Computed values

1. MgSc$_{2}$Mn in P4/mmm, #123: r2SCAN meta-GGA DOS within ~0.4 eV of E$_{F}$ 0.919 states/eV per atom, spin polarisation in the vicinity of the Fermi level -31.82 %, largest single-site spin moment (m$_{max}$) 3.027 μ_B
2. Ti$_{2}$Sn in P6$_{3}$/mmc, #194, substitutional Lu impurity at the Ti site (Lu$_{\mathrm{Ti}}$) (11-fold site), 8.33% Lu doping: rMS-RPBEl (remark: doubtful: the average over energy may be far from the value at the Fermi level itself, and can even change the other way) DOS within ~0.4 eV of E$_{F}$ 0.925 states/eV per atom
3. HfZrCTe in P-3m1, #164, neutral Te antisite on the Hf site (Te$_{\mathrm{Hf}}$), periodic cell with 32 atoms: LAK DOS within ~0.4 eV of E$_{F}$ 0.264 states/eV per atom
4. SrAu$_{2}$ZnGa in I-4m2, #119: AM05 DOS within ~0.4 eV of E$_{F}$ 0.454 states/eV per atom